Task: estimate the GGA-PBEsol result for RbScGeBr6 in P312 (remark: doubtful: two programs disagree under PBEsol).
Answer: hole mass (harmonic mean over directions) 5.485 m_e